Simulation summary

Task: estimate the GGA-PBEsol result for LiRhSe$_2$ in P$\bar{3}$m1 (at 4 GPa).
Answer: bulk modulus 82 GPa

Task: estimate the EAM (force field) result for PtPd$_6$Au in P4/mmm.
Answer: bulk modulus 189 GPa

Q: What does PET-OMAD-S (machine-learned potential) give for SrAuPb$_2$Ge in I4mm?
A: The bulk modulus is 50 GPa.

Q: What does HSE give for SrAg6Si2 in P4/mmm?
A: The bulk modulus is 79 GPa.

Q: What does GGA-PBEsol give for GdAgOTe in P4/nmm?
A: The bulk modulus is 77 GPa.

Q: What does PET-OMAD-S (machine-learned potential) give for NaLi$_2$LaBi$_2$ in P$\bar{3}$m1?
A: The bulk modulus is 32 GPa.

Q: What does Stillinger-Weber (force field) give for Hg$_3$ZnS$_2$Se$_2$ in P3m1?
A: The bulk modulus is 65 GPa.

Task: estimate the CHGNet 0.3.0 (machine-learned potential) result for BaVAs2O8 in C2/m.
Answer: bulk modulus 43 GPa